First-principles data

Q: What does PET-OMat-S (machine-learned potential) give for NaLiTaNbS6 (R3)?
A: The shear modulus (Hill average) is 15.17 GPa, the Young's modulus (Hill average) is 39.93 GPa, the elastic constant C11 is 77.63 GPa, the elastic constant C12 is 33.01 GPa, the elastic constant C13 is 20.23 GPa and the elastic constant C33 is 43.03 GPa.

Q: What does PET-OMat-S (machine-learned potential) give for orthorhombic AgNiAu2Sn2 (Cmcm)?
A: The shear modulus (Hill average) is 15.97 GPa, the Young's modulus (Hill average) is 44.43 GPa, the highest zone-centre vibration of the computed cell is 185.8 cm⁻¹, the Poisson's ratio (Hill average) is 0.391, the longitudinal speed of sound in a polycrystal is 2.845 km/s and the transverse speed of sound in a polycrystal is 1.202 km/s.